First-principles data

Formula & Space group & System & Method & Remark & Result \\
\hline
asymmetric 37° grain boundary (-3 1 5)/(7 -3 -8) in L10 TiAl & - & - & r2SCAN & without spin, though a magnetic state lies lower & site-to-nucleus distance of the largest interstitial site 2.32 angstrom \\
aqueous cleavage of the Si-Si bond of SiF2-Si on an edge of a ten-atom cage cut from silicon and capped with H, as on a (100) face (a cluster model of silicon) by acid hydrolysis with H3O⁺ & - & 3 further explicit waters, etchant at 1 mol/L, an alternative to the lowest path found, associative path & LC-ωPBE-D3(BJ)/SMD//B3LYP-D4 & this method missed its lab check; rough, as a constrained structure stands in for a saddle; probably too high, as the hydronium must stay beside the bond & largest free energy barrier at 25 °C measured from the reactants or any preceding minimum 157.0 kJ mol⁻¹ \\
zinc-blende ZnS(110) at 1 ML H$_2$S (one per top Zn), a third of it split into SH and H & - & N atom (in C2H8N, which has no bond to the surface; bonded to 2 H and 2 C; donating 2 H bonds to S) of reacted HNMe2 (turned into C2H8N (with H from the slab, with no bond to the surface)), coverage 0.82 per nm² & HSE06 ΔSCF on r2SCAN+rVV10 geometries & its lab check passed, but had no case like this; the surface is metastable, as it has a lower form; other products may be lower & E$_B$(N 1s) (adsorbate-free surface E$_{vac}$ = 0, calibrated to one experimental line) 406.83 eV \\
amorphous multicomponent oxide with In, Ga and Zn cations in a mole ratio of 1:3:6 & - & O atom (bonded to 2 In and 2 Zn; 2.81 Å from the defect) at an O vacancy holding one H (charge +1; as H on metal; the missing O was bonded to 3 In and 1 Zn; nearest metals In at 2.2 Å, In at 2.5 Å, Zn at 2.5 Å, In at 2.5 Å and In at 3.0 Å) & HSE06 on r2SCAN geometries & such values missed their lab check; a learned potential made the glass & ¹⁷O QCC (C_Q) 3.92 MHz \\
rutile titanium dioxide & - & Os$_{Ti}$ center, charge +2, spin 1, about C2h symmetry, nucleus: Ti with 6 O at 1.92 to 2.01 Å, 3.6 Å from the atom with the most spin, mean of 2 alike & HSE06 & hardly checked against measurements for such a metal & isotropic part of the ⁴⁷Ti hyperfine tensor -1.10 MHz; ⁴⁷Ti anisotropic hyperfine coupling b (A∥ = a + 2b) -0.21 MHz \\
Si–C bond breaking by HF molecules in aqueous solution for SiF$_3$–CH$_2$OH, a cluster model of an unexposed or plasma-treated low-k dielectric film & - & 3 further explicit waters, etchant at 1 mol/L, associative path & DLPNO-CCSD(T)/CBS//B3LYP-D4 plus ωB97M-V/SMD solvation & this method missed its lab check & largest free energy barrier at 25 °C measured from the reactants or any preceding minimum 132.4 kJ mol⁻¹; log10(k$_{Eyring}$/s⁻¹) per bond at 25 °C with 1 mol/L etchant -10.4 \\
process that consumes WCl$_5$(g) and 5 SiH(CH$_3$)$_3$(g) and evolves 5 SiCl(CH$_3$)$_3$(g) and 5/2 H$_2$(g) per atom of solid tungsten deposited & - & - & rev-vdW-DF2 & this method missed its lab check, putting depositions too far uphill & reaction energy without zero-point or thermal corrections -4.44 eV; Gibbs reaction energy at 200 °C, all gases at 1 bar each -5.09 eV; Gibbs reaction energy at 300 °C, all gases at 1 bar each -5.21 eV; Gibbs reaction energy at 400 °C, all gases at 1 bar each -5.34 eV \\
B3 aluminum arsenide & - & H$_{i}$–v$_{As}$ complex, charge 0, C2v symmetry, local vibrational mode: the 4th highest of 7, mostly of atoms other than the defect's H, in a phonon gap & r2SCAN & the cell may be too small; may depend on the cell's size and k-points & normalized kinetic energy distribution (KED) weight in the mode for a neighboring Al atom 1.84 Å away from the defect's H 0.20; normalised kinetic energy distribution (KED) weight of the Al atom contributing more to the mode out of 2 nearby 0.20; normalised kinetic energy distribution (KED) weight of the Al atom contributing less to the mode out of 2 nearby 0.14; normalized kinetic energy distribution (KED) weight in the mode for a neighboring Al atom 1.83 Å away from the defect's H 0.13; normalised kinetic energy distribution (KED) weight of the As atom contributing more to the mode out of 2 nearby 0.05; normalised kinetic energy distribution (KED) weight of the As atom contributing less to the mode out of 2 nearby 0.04 \\
gaseous WO2(OMe)2 & - & name: dimethoxodioxotungsten & G0W0@ωB97X-D3(BJ)//ωB97X-D3(BJ) & not checked against measurements & E$_B$ of occupied level 7 (numbered from the HOMO, degenerate levels grouped) 13.8 eV; E$_B$ of occupied level 8 (numbered from the HOMO, degenerate levels grouped) 16.3 eV; E$_B$ of occupied level 9 (numbered from the HOMO, degenerate levels grouped) 16.3 eV; E$_B$ of occupied level 10 (numbered from the HOMO, degenerate levels grouped) 16.3 eV; E$_B$ of occupied level 11 (numbered from the HOMO, degenerate levels grouped) 16.9 eV; E$_B$ of occupied level 12 (numbered from the HOMO, degenerate levels grouped) 22.9 eV \\
MgO (magnesium oxide) & Fm$\bar{3}$m & Re$_{Mg}$ center, charge -1 & HSE06 & - & shortest Re–O distance around Re (×6) 2.24 angstrom; Re–O stretching force constant for the 6 nearest O neighbors 8.9 eV/Å² \\
wurtzite Al0.75Sc0.25N with O on 6.25% of the anion sites and compensating vacancies on 2.08% of the cation sites & - & (0001) film at -1% biaxial strain, one quasi-random Al35Sc12N45O3 cell, lowest unconstrained path found for polarization reversal in 48 formula units & r2SCAN+rVV10 & not checked against measurements & polarisation switching barrier 73.0 meV per formula unit \\
SiO$_2$ on Si$_{0.75}$Ge$_{0.25}$(001) pseudomorphic to Si & - & Si dangling bond (backed by two Si and one Ge, a model of the Pb1 centre) with added O near the interface, 1.0 Å into the Si0.75Ge0.25 from interface 1 & r2SCAN & one site in one model; the site was built around H, so may be tight; a lower structure may be missing; the passivant also bonds to other atoms; its rebonding leaves an atom further out short of a bond; its depth differs with its charge; not checked against measurements & binding energy with respect to atomic O (positive = exothermic binding), q = +1 → +1 7.26 eV; binding energy with respect to atomic O (positive = exothermic binding), q = 0 → 0 7.14 eV; binding energy with respect to free atomic oxygen (positive if favorable) for a Fermi level at the Si$_{0.75}$Ge$_{0.25}$ valence band edge 7.14 eV; binding energy relative to an isolated O atom with the Fermi level at midgap of Si$_{0.75}$Ge$_{0.25}$ (positive = bound) 7.14 eV \\
an In vacancy near the interface of Al2O3 on In-terminated InP(001) & - & 0.2 Å into the InP from interface 1, the upper cation-terminated (001) face of InP against Al2O3, at a site bonded to 3 O + 2 P & HSE06 & one site in one model; a metastable level; not converged with the cell's size; a charge may be bound only by the small cell; this method missed its lab check & (-2/-3) charge transition level above the VBM of InP 1.08 eV; (-2/-3) charge transition level below the CBM of InP 0.24 eV; ε(-2/-3) − E$_{VBM}$, a-Al$_2$O$_3$ 2.79 eV; E$_C$ − E$_t$ (-2/-3, a-Al$_2$O$_3$) 2.64 eV \\
gas-phase exchange BH(CH$_3$)$_2$ + BH$_3$ = 2 BH$_2$CH$_3$ & - & - & ωB97X-D3(BJ) & - & length of the newly formed B–H bond in the product 1.20 angstrom; product Mayer bond order for the newly created B–H bond 0.98; length of the newly formed B–C bond in the product 1.56 angstrom; product Mayer bond order for the newly created B–C bond 1.16; charge on the boron centre in the product by Hirshfeld partitioning 0.18 e \\
amorphous In-Ga-Zn oxide (In:Ga:Zn = 2:1:2) & - & O atom (neighbours Ga at 1.86 Å (which has 4 O), Zn at 2.00 Å (4 O), In at 2.19 Å (5 O), In at 2.57 Å (4 O); 2.23 Å from the defect) at an O vacancy (charge 0; the missing O was bonded to 2 In and 1 Ga; nearest metals In at 1.5 Å, In at 2.0 Å, Ga at 2.1 Å, Ga at 3.2 Å and Zn at 3.4 Å) & r2SCAN & not checked against measurements; a learned potential made the glass; with the core hole its sign may differ & initial-state O 1s core-level shift (CLS) from the mean O binding energy in the defect-free film 0.21 eV; initial-state ΔBE(O 1s) vs. the same atom without the defect 0.59 eV \\
tetragonal magnesium fluoride & - & Mn$_{Mg}$ center & r2SCAN with HSE06 band edges & this method missed its lab check & upper limit of the stable charge-state range 2 e; lowest thermodynamically stable charge state 0.00 e \\
CdS (cadmium sulfide) & P6$_3$mc & wurtzite structure, in shear on (10-10) along [-12-10], other stresses relaxed & HSE06 on r2SCAN geometries & on a coarse k-mesh that may miss the band edges & band-gap energy at the highest point of the r2SCAN stress–strain curve 1.88 eV \\
diamond-cubic germanium & - & N$_{Ge}$–Ga$_{Ge}$ complex, at the measured lattice, charge -1, spin 1/2, about C3v symmetry, nucleus: Ge with 4 Ge at 2.45 to 2.46 Å, 9.67 Å from the atom with the most spin, mean of 3 alike & HSE06 & the cell is far too small for this state; sensitive to the k-mesh & integrated spin magnetization in the atom's Voronoi volume 0.004 electrons; spin-up minus spin-down s occupation in the atom's PAW sphere 0.002 electrons; N$_p$↑ − N$_p$↓ in the atom's PAW sphere 0.001 electrons \\
the gas-phase protolysis SnCl2 + HBr → SnBrCl + HCl & - & - & ωB97X-D3(BJ) & - & Sn-Br distance (new bond, first product) 2.49 angstrom; first-product Mayer bond order for the newly created Sn–Br bond 1.04; Sn Hirshfeld charge (first product) 0.46 e; H-Cl distance (new bond, second product) 1.28 angstrom; Mayer bond order of the new H-Cl bond in the second product 0.99 \\
silicon-I & - & N$_{i}$–Sn$_{Si}$ complex, net spin 1 μB at charge 0 and 0 μB at charge -1, in a metastable form at charge 0 & HISS & such values missed their lab check & relaxation energy in charge state 0, from the equilibrium geometry of charge state -1 0.28 eV; S (q = 0, from the q = -1 geometry) 14; 1D effective phonon energy ħΩ, charge 0, 0/-1 CCD 20 meV; relaxation energy in charge state -1, from the equilibrium geometry of charge state 0 0.20 eV; S (q = -1, from the q = 0 geometry) 10; 1D effective phonon energy ħΩ, charge -1, 0/-1 CCD 20 meV \\
subsurface H_i at the Si/Ti-terminated C54-TiSi$_2$(131) surface & - & axes a < b < c, 1.4 H atoms/nm², most stable site up to 2.15 Å deep & rev-vdW-DF2 & - & largest host-lattice atomic displacement u$_{max}$ 0.53 angstrom; host-lattice distortion energy E$_{dist}$ 0.38 eV \\
zinc-blende ZnSe & - & N$_{Se}$–In$_{Zn}$ complex, charge 0, atom: Zn with 1 N at 1.99 Å and 3 Se at 2.51 to 2.54 Å, 2.0 Å from the defect & r2SCAN ΔSCF & such values missed their lab check, which had only other elements & Zn 2p BE shift vs. pristine crystal -0.25 eV; initial-state contribution to the Zn 2p core-level shift relative to the perfect crystal -0.33 eV; ΔE$_B$(Zn 2p) due to final-state effects (vs. the pristine host) 0.08 eV \\
near-interface V_O plus H for Al$_2$O$_3$ on As-terminated In$_{0.5}$Ga$_{0.5}$As(001) & - & 1.0 Å into the amorphous Al2O3 from interface 1, the upper As-terminated (001) face of In0.5Ga0.5As against Al2O3 & r2SCAN & one site in one model; includes a wider rearrangement of the stack; not checked against measurements & ΔE(passivation) with H$_2$ molecules as the source or sink of atoms, for ε$_F$ at midgap in In$_{0.5}$Ga$_{0.5}$As (negative values exothermic) 0.81 eV \\
amorphous multicomponent oxide with In, Ga and Zn cations in a mole ratio of 5:1:3 & - & O atom (neighbours In at 2.08 Å (which has 4 O), In at 2.09 Å (5 O), In at 2.10 Å (6 O); 3.45 Å from the defect) at an O vacancy holding one H (charge 0; as H on metal; the missing O was bonded to 2 In and 2 Zn; nearest metals Zn at 2.0 Å, In at 2.1 Å, In at 2.1 Å, Zn at 3.2 Å and Zn at 3.5 Å) & LAK on r2SCAN geometries & not checked against measurements; a learned potential made the glass; it may ionize in a larger cell; this form is never the stable one in HSE06 & A$_{iso}$(¹⁷O) -49.7 MHz; smallest-magnitude principal value of the ¹⁷O hyperfine tensor -41.0 MHz; intermediate-magnitude principal value of the ¹⁷O hyperfine tensor -41.2 MHz; ¹⁷O hyperfine tensor eigenvalue of greatest magnitude -66.8 MHz \\
Pd_Ti in the outermost atomic layer of Ti(0001) & - & - & BEEF-vdW on rescaled rev-vdW-DF2 geometries & the same calculation in rev-vdW-DF2 missed its lab check on pure metals; magnetic, but relaxed without spin & Pd-for-Ti substitution energy vs. solid palladium and titanium -1.45 eV; ΔE$_{seg}$ (this site minus the equivalent site at 4.5 Å depth) -0.60 eV \\
wurtzite ZnO & P63mc & V on Zn's site, charge +1, 2 unpaired electrons & HSE06 & - & shortest V–O distance around V (×3) 1.91 angstrom; V–O stretching force constant for the 3 nearest O neighbors 10.3 eV/Å²; distance between V and its 4th closest O neighbour 1.93 angstrom; bond-stretching force constant k between V and its 4th closest O atom 9.7 eV/Å² \\
a-In-Ga-O (cation ratio In:Ga = 1:5) & - & O atom (bonded to 1 In and 2 Ga at 1.81 to 2.13 Å), defect-free, quenched sample 8 & r2SCAN & such values missed their lab check; a learned potential made the glass & ¹⁷O QCC (C_Q) 7.27 MHz; EFG asymmetry parameter η 0.09 \\
Ru(0001) + 1/4 ML O (hcp hollows, 2×2) & - & band of the skeletal bend at C bonded to two C and three Ru (one mode per cell) at the reacting site after the step RuCp2 → C10H9Ru* + H* (RuCp2 dissociates at a C-H bond of a ring), 1.0 nm² cell & r2SCAN+rVV10 & not checked against measurements; the product may have lower forms & infrared band strength per cell for out-of-plane polarisation 0.0 km/mol \\
Nb-doped stepped Ir(211) (one dopant atom on the Ir site 0.7 Å below the surface) & - & - & rev-vdW-DF2 & this method missed its lab check on pure metals & Nb-for-Ir substitution energy vs. solid niobium and iridium -2.05 eV; ΔE$_{seg}$ (this site minus the equivalent site at 4.6 Å depth) -0.20 eV \\
baddeleyite (zirconia) & - & N$_{O}$–Cl$_{O}$ complex, charge +1, spin 1/2, on the O site with 3 Zr at a mean 2.09 Å and the O site with 3 Zr at a mean 2.09 Å, about C1 symmetry & DD-PBE0 on HSE06 geometries & this charge is never the stable one & spin population summed over all Cl atoms 0.00 electrons; spin population summed over all N atoms 0.85 electrons; spin population summed over all O atoms 0.15 electrons; spin population summed over all Zr atoms -0.01 electrons \\
a-Ga-Zn-O (cation ratio Ga:Zn = 1:5) & - & O atom (bonded to 4 Zn; 2.90 Å from the defect) at interstitial H (charge -1; as a hydroxyl; nearest metals Zn at 2.2 Å, Zn at 2.3 Å, Zn at 2.3 Å, Zn at 2.4 Å and Zn at 2.5 Å) & r2SCAN & such values missed their lab check; a learned potential made the glass; it may ionize in a larger cell; metals trap two of the electrons, and in HSE06 such forms are almost never as stable as charge +1 & ¹⁷O QCC (C_Q) 3.06 MHz; EFG asymmetry parameter η 0.81 \\
Al2O3 on 4H-SiC(0001) & - & O atom (bonded to 3 Al at 1.74 to 1.92 Å; 2.2 Å from the defect's centre; 5.0 Å into the amorphous Al2O3 from the interface at the Si face (0001) of 4H-SiC) at an O vacancy (charge +2; 5.3 Å into the amorphous Al2O3 from the interface at the C face (000-1) of 4H-SiC) in a stack & HSE06 ΔSCF & atoms' shifts narrowly missed their lab check; one small model of the interface; includes a wider rearrangement of the stack; not converged with the cell's size & O 1s BE shift (reference: mean peak position inside the amorphous Al$_2$O$_3$, defect absent) 0.98 eV \\